DFT results

| crystal | symmetry | functional | remark | formation enthalpy [eV/atom] |
|---|---|---|---|---|
| SrCa₃Pb₂Sn₂O₁₂ | P1, No. 1 | DFT (r2SCAN) | - | -2.21 |
| Cs₂AgRhCl₆ | Fm3̄m, No. 225 | DFT (PBEsol) | - | -1.24 |
| Pb₂Cd₂SeSTe₂ | Pm, No. 6 | DFT (LDA) | - | -0.40 |
| LaCu₂BiO₂Se₂ | P4mm, No. 99 | SevenNet-l3i5 (machine-learned potential) | - | -1.33 |
| HfZr3SeTe7 | Pm | SOGGA | doubtful: it includes the strain energy of another functional's geometry | -0.88 |
| Sc₂MnIr₂Sn | P3̄m1, No. 164 | hybrid DFT (HSE06) | - | -0.78 |
| NaAuPbTe₂ | P2/c, No. 13 | optB86b-vdW | - | -0.42 |
| AgSb3 | P4/mmm | hybrid DFT (HSE06) | doubtful: it relaxed to a cell whose proportions differ from the given one's by over 8% | 0.23 |
| NaAlSeS | C2, No. 5 | DFT (r2SCAN) | - | -1.31 |
| lithium zinc arsenide | R3̄m, No. 166 | hybrid DFT (HSE06) | doubtful: it includes the strain energy of another functional's geometry | -0.47 |
| In₅AlP₂As₄ | R3, No. 146 | DFT (PBEsol) | - | -0.23 |
| Zr4CO3 | Pm-3m | hybrid DFT (HSE06) | - | -2.07 |
| LaNi₃ZnAl | P2/m, No. 10 | BLYP | - | -0.47 |
| La₂PAs | R3̄m, No. 166 | PET-OMAD-S (machine-learned potential) | - | -1.40 |
| LiSnN | P63mc | vdW-DF3-opt1 | - | -0.34 |
| La2Pd2O3N | Fmmm | DFT (r2SCAN) | - | -1.80 |
| V4Si3GeS4 | I-42m | rVV10 | - | -0.46 |
| BaMgPd2In2 | P-3m1 | DFT (r2SCAN) | - | -0.64 |
| Mo₃Ag | Immm, No. 71 | SG4 | - | 0.44 |
| Ca2AgAs | Fm-3m | DFT (PBEsol) | - | -0.73 |
| SrSnF₆ | Fm3̄m, No. 225 | SevenNet-0 (machine-learned potential) | - | -3.05 |
| Sr3Ca2Bi2O2 | P-4m2 | hybrid DFT (HSE06) | - | -1.80 |
| Y₂PdCuAl₄ | Amm2, No. 38 | r²SCAN+SOC | - | -0.69 |
| MgYIr₂Ga₂ | P3̄m1, No. 164 | SCAN+rVV10 | - | -0.80 |